At the rev-vdW-DF2 level, Al(CH3)3 adsorbed on Ru(0001) precovered with 5.9 Cl per nm² (1.02 nm² cell) shows a q_Bader(ads) of 0.56 e, an adsorption-induced work function change of -0.13 eV and a maximum harmonic vibrational wavenumber of the adsorbate of 3029 1/cm.
According to r2SCAN meta-GGA, a Zn atom (bonded to 5 O; 2.81 Å from the defect) at interstitial H (charge +1; as a hydroxyl; nearest metals Zn at 2.3 Å, Zn at 2.4 Å, Zn at 2.5 Å, Zn at 2.5 Å and Zn at 2.8 Å) in amorphous In-Zn oxide (In:Zn = 1:5) (remark: not checked against measurements; a learned potential made the glass; without the cell's charged background, about 0.2 eV higher per unit of positive charge; with the core hole its sign may differ) has a ΔEB(Zn 1s, initial state) with respect to the pristine-film Zn average of -0.09 eV and an initial-state Zn 1s core-level shift (CLS) from the same atom's binding energy in the pristine structure of 0.04 eV.